First-principles data

According to WC, Sr2LaFeO6 (space group Fm-3m) (remark: not the ground state) has a net magnetization of 0.30 μB/atom.

According to r2SCAN+SOC, the Zn_Pd defect (site 1 of 4) in Ca2Pd9Bi intermetallic (space group P4/mmm, No. 123) (1 in 18) has a substitution energy of -0.08 eV.

At the LDA level, a (110)-oriented surface of barium scandium gold telluride (BaScAuTe3) (space group Cmcm, No. 63) (12.5 Å film) (remark: doubtful: the cells may differ in a second way, such as a distortion that only some of them made, so their differences needn't come from the stated change) shows a calculated Eg^dir of 0.884 eV.

According to HSE06, the (111) surface of Cu3Zn (space group Pm-3m) (4.2 Å film) (remark: doubtful: it includes the strain energy of another functional's geometry) has a surface energy γ of 1.13 J m-2.

According to PBEsol, sodium lithium neptunium oxide (Na2Li2NpO5) (space group Cm, No. 8) has a ΔEf of -2.29 eV/atom.

At the r²SCAN level, the (100) surface of Ca2ZnO3 (space group Cmc21) (11.2 Å film) shows an E_vac − E_VBM of 3.36 eV.

According to r²SCAN, the Au_Ag defect in W4Ag intermetallic (space group I4/m, No. 87) (1 in 5) has an a of 7.106 Å, a c-axis length of 3.204 Å, an average bond length at the dopant site (14 nearest neighbors) of 2.965 Å and a ΔV/V (per-atom volumes) of 0.033 %.

According to BLYP+D3, the neutral V_O defect (site 5 of 5) in K2N2O5 (space group P1, No. 1) (54-atom cell) has a M_tot per cell of 2 μ_B and a maximum atom-resolved spin moment of 1.195 μ_B.

At the PBEsol level, the Li_V defect (site 1 of 3) in pentavanadium octasulfide (space group C2/m, No. 12) (1 in 10) shows a substitution energy of 0.57 eV.

According to vdW-DF2, Zr10Mo10B2C13 (space group P-1, No. 2) (close pair) (remark: doubtful: it includes the strain energy of another functional's geometry) has a pair interaction energy E_int (negative values indicate attraction) of 0.018 eV.

At the HISS level, hafnium niobium boride (HfNb5B4) (space group P4/m, No. 83) shows a calculated band gap Eg of 0.00 eV.

At the HSE12 level, W2Ir9Pt intermetallic (space group P4/mmm, No. 123) shows a near-Fermi-level density of states (DOS, window half-width ≈ 0.4 eV) of 0.381 states/eV per atom.

According to HSE06, a sheet of zirconium tin sulfide (ZrSnS4) has an E_vac − E_VBM of 7.27 eV.

According to SevenNet-0 (machine-learned potential), chromium tantalum niobium carbide (Cr2TaNbC4) (space group R-3m, No. 166) has a ΔEf of -0.19 eV/atom.

According to r²SCAN, the (10-10) surface of SrAgCu2Sb2 (space group P-3m1) (3.8 Å film) has an avg. NN distance rNN of 2.654 Å, an extent of the slab's atomic coordinates along the surface normal of 2.554 Å and a shortest interatomic distance of 2.496 Å.

According to PBEsol, silver rhodium fluoride (AgRhF5) (space group C2/c, No. 15) has a near-Fermi-level density of states (DOS, window half-width ≈ 0.4 eV) of 0.693 states/eV per atom, a spin polarisation near the Fermi level of -33.79 % and a maximum atom-resolved spin moment of 0.400 μ_B.

According to r2SCAN+D4+SOC, LiSrZnF6 (space group P312) has a near-Fermi-level density of states (DOS, window half-width ≈ 0.2 eV) of 1.035 states/eV per atom.

At the r²SCAN level, S substituting for O (next to 4 Y) in Y6TaO12 (space group R-3) (4.17% S) (remark: doubtful: a label or description may not fit the structure that was computed) shows an average bond length at the dopant site (4 nearest neighbors) of 2.390 Å.

According to MACE-MPA-0 (machine-learned potential), Co3PtPd2 intermetallic (space group P3m1, No. 156) has a K0 of 196 GPa.

At the PBEsol level, the neutral Pt_Co defect in TiCoPtAl intermetallic (space group R3m, No. 160) (32-atom cell) (remark: doubtful: the moment doesn't fit the electron count, so bands are partly filled on this k-mesh) shows a M_tot per cell of 0.556 μ_B and a maximum atom-resolved spin moment of 1.230 μ_B.

At the PBEsol level, As substituting for Ti in B11 TiAu (space group P4/nmm) (1 in 16) shows a substitution energy of 0.85 eV.

At the AM05 level, Ba2Sn2S3O3 (space group Fmmm, No. 69) (remark: doubtful: the cell and its end members may not have kept one structure) shows a formation energy referenced to the Pm-3m phases of BaSnO3 and BaSnS3 of 145.6 meV/atom.

According to r²SCAN, a (100)-oriented surface of CaMgZn2Al intermetallic (space group I-4m2, No. 119) (6.3 Å film) has an avg. NN distance rNN of 2.629 Å, an extent of the slab's atomic coordinates along the surface normal of 4.240 Å and a shortest interatomic distance of 2.404 Å.

At the PBEsol level, titanium tantalum niobium carbide (TiTaNb2C3) (space group R3m, No. 160) shows a softest optical mode frequency at q = 0 (negative if unstable) of 79.93 cm^-1.

At the BEEF-vdW level, Gd4PdGa12 intermetallic (space group Im-3m, No. 229) (remark: doubtful) shows a spin polarisation near the Fermi level of -38.83 %.

According to HSE12s, a (101)-oriented surface of V5Mo4Rh intermetallic (space group P4/mmm, No. 123) (11.9 Å film) (remark: doubtful: it includes the strain energy of another functional's geometry) has a surface energy γ of 3.21 J m-2.

At the SevenNet-0 (machine-learned potential) level, vanadium platinum boride (VPtB) (space group Cmcm, No. 63) shows a ΔEf of -0.64 eV/atom.

At the vdW-DF-cx level, a (001)-oriented surface of hafnium chromium phosphide (HfCrP) (space group Pnma, No. 62) (11.2 Å film) (remark: doubtful: it includes the strain energy of another functional's geometry) shows a surface energy γ of 2.62 J m-2.

At the rev-vdW-DF2 level, TaW3S7Te (space group P3m1, No. 156) shows a near-Fermi-level density of states (DOS, window half-width ≈ 0.4 eV) of 0.217 states/eV per atom.

According to r²SCAN, NbCo4Al5 intermetallic (space group P4/mmm, No. 123) has an a of 2.830 Å, a c-axis length of 15.36 Å, a ρ_calc of 6.254 g cm⁻³, an avg. NN distance rNN of 2.484 Å and a shortest interatomic distance of 2.442 Å.

At the mBEEF level, a sheet of CaS2C2O6F6 (space group R-3, No. 148) (1 layer) (remark: doubtful: it includes the strain energy of another functional's geometry) shows a ΔEf of -1.93 eV/atom.

According to BEEF-vdW, a (110)-oriented surface of Zr2TiAu intermetallic (space group P4/mmm, No. 123) (6.6 Å film) has a workfunction of 3.97 eV.